Calculated properties

## Eu3AuO6 (space group P-1)
r2SCAN results
reaction energy for O2 evolution: 1.56 eV per molecule
mass loss as O2 in the first decomposition step: 3.2 %

## CrNaKO4 (space group P3m1, #156)
r2SCAN results
remark: the crystal is unstable
reaction energy for O2 evolution: 3.19 eV per molecule